Computed values

## Y2CoGe2(001) surface in C2/m
PET-MAD (on structures that it relaxed, not DFT) results
NH3 dissociation barrier starting from the gas-phase molecule, with energies and relaxed structures from a machine-learned interatomic potential: 0.00 eV
dissociation barrier of adsorbed NH3 (MLIP, on MLIP-relaxed structures): 0.86 eV

## SrNi3Zn2 in P6/mmm, (10-10) surface
PET-MAD (on structures that it relaxed, not DFT) results
NH3 dissociation barrier starting from the gas-phase molecule, with energies and relaxed structures from a machine-learned interatomic potential: 0.00 eV
dissociation barrier of adsorbed NH3 (MLIP, on MLIP-relaxed structures): 0.44 eV

## NaAg2(111) surface in Fd-3m
PET-MAD (on structures that it relaxed, not DFT) results
NH3 dissociation barrier starting from the gas-phase molecule, with energies and relaxed structures from a machine-learned interatomic potential: 0.69 eV
dissociation barrier of adsorbed NH3 (MLIP, on MLIP-relaxed structures): 1.26 eV

## SrZnSb2(102) surface in P4/nmm
PET-MAD (on structures that it relaxed, not DFT) results
NH3 dissociation barrier starting from the gas-phase molecule, with energies and relaxed structures from a machine-learned interatomic potential: 0.29 eV
dissociation barrier of adsorbed NH3 (MLIP, on MLIP-relaxed structures): 1.12 eV

## BaMg2Ag3 in I4/mmm, (001) surface
PET-MAD (on structures that it relaxed, not DFT) results
NH3 dissociation barrier starting from the gas-phase molecule, with energies and relaxed structures from a machine-learned interatomic potential: 0.12 eV
dissociation barrier of adsorbed NH3 (MLIP, on MLIP-relaxed structures): 0.65 eV

## HoZrSb(001) surface in I4/mmm
PET-MAD (on structures that it relaxed, not DFT) results
NH3 dissociation barrier starting from the gas-phase molecule, with energies and relaxed structures from a machine-learned interatomic potential: 0.31 eV
dissociation barrier of adsorbed NH3 (MLIP, on MLIP-relaxed structures): 1.30 eV

## NaLi2Au(111) surface in Fm-3m
PET-MAD (on structures that it relaxed, not DFT) results
NH3 dissociation barrier starting from the gas-phase molecule, with energies and relaxed structures from a machine-learned interatomic potential: 0.68 eV
dissociation barrier of adsorbed NH3 (MLIP, on MLIP-relaxed structures): 1.26 eV

## LaMgSnSb(102) surface in P4/nmm
PET-MAD (on structures that it relaxed, not DFT) results
NH3 dissociation barrier starting from the gas-phase molecule, with energies and relaxed structures from a machine-learned interatomic potential: 0.00 eV
dissociation barrier of adsorbed NH3 (MLIP, on MLIP-relaxed structures): 0.80 eV

## TmNiBC(001) surface in P4/nmm
PET-MAD (on structures that it relaxed, not DFT) results
NH3 dissociation barrier starting from the gas-phase molecule, with energies and relaxed structures from a machine-learned interatomic potential: 0.00 eV
dissociation barrier of adsorbed NH3 (MLIP, on MLIP-relaxed structures): 0.70 eV

## LaMgSb2(112) surface in P4/nmm
PET-MAD (on structures that it relaxed, not DFT) results
NH3 dissociation barrier starting from the gas-phase molecule, with energies and relaxed structures from a machine-learned interatomic potential: 0.00 eV
dissociation barrier of adsorbed NH3 (MLIP, on MLIP-relaxed structures): 1.02 eV

## LaZrAs(001) surface in I4/mmm
PET-MAD, on structures that it relaxed and DFT didn't results
remark: on (001), nearest to La
NH3 dissociation barrier starting from the gas-phase molecule, with energies and relaxed structures from a machine-learned interatomic potential: 0.25 eV
dissociation barrier of adsorbed NH3 (MLIP, on MLIP-relaxed structures): 0.90 eV
NH3 dissociation TS energy from a machine-learning potential on structures it optimized: 0.25 eV
dissociative adsorption energy of NH3 with fragments on neighboring sites, relaxed and evaluated with a machine-learned potential: -1.67 eV

## LiThSnSb in P4/nmm, (102) surface
PET-MAD (on structures that it relaxed, not DFT) results
NH3 dissociation barrier starting from the gas-phase molecule, with energies and relaxed structures from a machine-learned interatomic potential: 0.00 eV
dissociation barrier of adsorbed NH3 (MLIP, on MLIP-relaxed structures): 0.53 eV

## NbCoP(210) surface in Pnma
PET-MAD (on structures that it relaxed, not DFT) results
NH3 dissociation barrier starting from the gas-phase molecule, with energies and relaxed structures from a machine-learned interatomic potential: 0.35 eV
dissociation barrier of adsorbed NH3 (MLIP, on MLIP-relaxed structures): 1.51 eV

## NaSrMgAg(001) surface in P4/nmm
PET-MAD (on structures that it relaxed, not DFT) results
NH3 dissociation barrier starting from the gas-phase molecule, with energies and relaxed structures from a machine-learned interatomic potential: 0.33 eV
dissociation barrier of adsorbed NH3 (MLIP, on MLIP-relaxed structures): 0.96 eV